First-principles data

According to PBE, hexagonal TiAs in P63/mmc (+1% biaxial strain in the (0001) plane) has a strain normal to the (0001) plane of -0.893 %.
According to PBEsol, rhombohedral SnPbSTe in R3m (+2.4% biaxial strain in the (0001) plane) has a strain normal to the (0001) plane of -2.674 %.